Simulation summary

Task: estimate the HSE06 on r2SCAN geometries result for an In atom (neighbours O at 2.00, 2.07, 2.12, 2.15, 2.34 and 2.45 Å; nearest metal In at 2.96 Å; 5.21 Å from the defect) at an O vacancy (charge +1; the missing O was bonded to 2 In and 1 Ga; nearest metals Ga at 1.8 Å, In at 2.2 Å, In at 2.6 Å, In at 3.2 Å and In at 3.4 Å) in amorphous InGaO_x (In/Ga = 2/1) (remark: not checked against measurements; a learned potential made the glass; it may ionize in a larger cell; this method's Ga and In couplings were 30 to 70% too small in two measured radicals; the isotropic part lacks core polarization; this form is never the stable one in HSE06).
Answer: Fermi contact term for ¹¹⁵In 105 MHz, smallest-magnitude principal value of the ¹¹⁵In hyperfine tensor 102 MHz, ¹¹⁵In hyperfine coupling tensor principal component (intermediate in magnitude) 103 MHz and largest-magnitude eigenvalue of the In-115 hyperfine matrix 111 MHz

Q: What does RPBE + defect scattering theory give for B_Mo in molybdenum (Mo) (Im-3m)?
A: The specific residual resistivity (dilute limit) is 6.40 μΩ cm per at.%.